Q: What does DFT (r2SCAN) give for Mn2Ni3As [#166]?
A: The volume scaling exponent of the magnetic moment is 0.27 and the bulk modulus is 156 GPa.

Task: estimate the DFT (r2SCAN) result for Ti4Al2CN [#164].
Answer: ε2 at 0.5 eV excluding the intraband (Drude) term 33, ε2 at 0.75 eV excluding the intraband (Drude) term 33, ε2 at 1 eV excluding the intraband (Drude) term 27, ε2 at 1.25 eV excluding the intraband (Drude) term 26, ε2 at 1.5 eV excluding the intraband (Drude) term 19 and ε2 at 2 eV excluding the intraband (Drude) term 16

Q: What does DFT (r2SCAN) give for Nb2RhIr9 [P4/mmm]?
A: The nearest-neighbour spacing d(Ir–Ir) is 2.73 Å, the first-neighbor distance r(Nb–Ir) is 2.73 Å and the first-neighbor distance r(Rh–Ir) is 2.73 Å.

Q: What does DFT (r2SCAN) give for Li3PaSn2Se6 [C2/m]?
A: The me*[010] is 46 mₑ and the electron effective mass me* at 13° from a is 46 mₑ.

Task: estimate the DFT (r2SCAN) result for Mn3Fe [#25].
Answer: volume 13.8 Å^3/atom

Q: What does r²SCAN+rVV10 give for ScPS4 [#2]?
A: The zz component of the Sc electric-field-gradient tensor in its principal axis system is 1.68 ×10²¹ V/m², the quadrupole asymmetry parameter for scandium is 0.89, the magnitude of CQ(Sc) is 8.96 MHz, the highest NQR transition frequency for Sc is 1.76 MHz, the zz component of the P electric-field-gradient tensor in its principal axis system is -1.64 ×10²¹ V/m² and the quadrupole asymmetry parameter for phosphorus is 0.14.

Task: estimate the r²SCAN+rVV10 result for Ba2RhCuSb2 [#187].
Answer: bare conduction-electron plasma energy Ep 3.67 eV, smallest principal Drude plasma energy ħω_p 0.45 eV, energy of the lowest-lying plasmon 11.19 eV, absorptance averaged over the solar spectrum in the opaque limit 56 %, VLT (10 nm film) 43 % and spectral width of the hyperbolic regime 0.51 eV

Task: estimate the DFT (r2SCAN) result for BaZnTeO5 [#15].
Answer: volume 14.4 Å^3/atom

Q: What does DFT (r2SCAN) give for Ti2AlO [#194]?
A: The C_abs/V of a small sphere in water (400–700 nm) is 15 μm²/μm³ and the C_abs/V of a small sphere in water (700–1350 nm) is 4.3 μm²/μm³.

Task: estimate the DFT (r2SCAN) result for Zr2PdGa [Amm2].
Answer: average interband dielectric loss factor ε″ over the 800–2500 nm band 35

Q: What does DFT (r2SCAN) give for Sr3Sn2Ge2 [#71]?
A: The nearest-neighbour spacing d(Ge–Ge) is 2.56 Å, the first-neighbor distance r(Sn–Ge) is 2.74 Å and the first-neighbor distance r(Sr–Ge) is 3.33 Å.

Q: What does DFT (r2SCAN) give for La2SbO5F [#14]?
A: The me* (DOS) is 1.0 mₑ, the effective DOS Nc (T = 300 K) is 2.6e+19 per cm³, the gap to the next-higher conduction band is 0.12 eV, the hole effective mass is 6.1 mₑ, the valence-band density-of-states effective mass is 8.6 mₑ and the valence-band effective DOS at 300 K is 6.3e+20 per cm³.

Q: What does DFT (r2SCAN) give for CaMgF4 [#36]?
A: The heat of formation is -3.98 eV atom⁻¹.

Q: What does DFT (r2SCAN) give for Ge(TeO3)2 [#14]?
A: The hole eff. mass (10° from ab-plane normal) is 2.1 mₑ, the hole effective mass along b is 2.8 mₑ and the effective mass of holes at 10° to the a-axis is 5.7 mₑ.

Task: estimate the DFT (r2SCAN) result for Sr3Al2Si2 [Immm].
Answer: C44 29.2 GPa, C55 30.3 GPa and C66 36.5 GPa

Task: estimate the r²SCAN+U shifted to the HSE06 gap result for Sr2FeSbO6 [P21/c].
Answer: refractive index n (λ → ∞) 2.02, electronic part of the relative permittivity (εel) 4.08, refractive index at 589 nm 2.08, optical anisotropy Δn in the long-wavelength limit 0.016, optical anisotropy Δn (589 nm) 0.018 and Abbe number 22

Q: What does r²SCAN+rVV10 shifted to the HSE06 gap give for Fr6SnCl8 [#148]?
A: The lowest photon energy with direct absorption coefficient α_dir ≥ 1 μm⁻¹ is 4.58 eV, the theoretical blueshift of the absorption onset from the bandgap is 0.05 eV, the lowest photon energy with direct absorption coefficient α_dir ≥ 10 μm⁻¹ is 4.69 eV, the direct absorption coefficient at 589 nm is 0.00 per μm and the theoretical maximum power conversion efficiency of a 0.5 μm thick solar cell from direct absorption is 0.0 %.

Q: What does hybrid DFT (HSE06) give for Tl2CdBr3F [#71]?
A: The theoretical minimum direct energy gap is 3.55 eV, the theoretical SOC-corrected band gap is 2.99 eV and the theoretical minimum vertical band gap in the presence of SOC is 3.28 eV.

Task: estimate the DFT (r2SCAN) result for Sr2IrAu3Ga4 [#115] (remark: metallic, and in good metals electrons carry most of the heat).
Answer: Pugh's ductility index (B/G) 3.37, longitudinal acoustic velocity 3.39 km s⁻¹, transverse sound velocity 1.57 km s⁻¹, average acoustic velocity 1.76 km s⁻¹, Debye temperature θD 192 K and minimum lattice thermal conductivity κ_min 0.48 W/m-K

Task: estimate the r²SCAN+U+rVV10 shifted to the HSE06 gap result for FePdBr4 [I-4].
Answer: refractive index n (λ → ∞) 2.20, electronic part of the relative permittivity (εel) 4.85, refractive index at 589 nm 2.46, optical anisotropy Δn in the long-wavelength limit 0.400, optical anisotropy Δn (589 nm) 0.624 and lowest photon energy with direct absorption coefficient α_dir ≥ 1 μm⁻¹ 2.46 eV

Q: What does DFT (r2SCAN) give for Y2UPu3N6 [#12]?
A: The separation of the two highest valence bands in the VBM spin channel is 0.03 eV.

Q: What does DFT (r2SCAN) give for La3Ta2P2N4 [#139]?
A: The C_abs/V of a small sphere in water (400–700 nm) is 8.7 μm²/μm³ and the C_abs/V of a small sphere in water (700–1350 nm) is 1.6 μm²/μm³.

Task: estimate the DFT (r2SCAN) result for Ag2Au2Ge [C2/m].
Answer: average volume of silver atoms by Bader partitioning 16.7 Å³, average volume of gold atoms by Bader partitioning 19.6 Å³ and average volume of germanium atoms by Bader partitioning 16.1 Å³

Q: What does r²SCAN+U+rVV10 give for Cs2MnBr2Cl4 [#139]?
A: The average net Bader charge per Cs atom is 0.86 e, the average net Bader charge per Mn atom is 1.59 e, the average net Bader charge per Br atom is -0.49 e and the average net Bader charge per Cl atom is -0.59 e.